First-principles data

## freestanding (011)-oriented Hf0.5Zr0.5O2 thin film 8 cation layers thick, cut from the ferroelectric orthorhombic Pca2_1 phase, polar axis c, Hf and Zr in alternate planes, at +1.5% biaxial strain, with 1 × (OH⁻ added on the positive face and H⁺ added on the negative face) per 39 Å² cell
r2SCAN+rVV10 results
remark: not checked against measurements
mean bond length of O bound to 2 cations (at the polarization's negative face): 2.06 Å
mean Bader charge of O bound to 2 cations (at the polarization's negative face): -1.31 e
mean bond length of O bound to 3 cations (at the polarization's negative face): 2.13 Å
mean Bader charge of O bound to 3 cations (at the polarization's negative face): -1.32 e
mean bond length of OH bound to 2 cations (at the polarization's negative face): 2.22 Å
mean Bader charge of OH bound to 2 cations (at the polarization's negative face): -0.71 e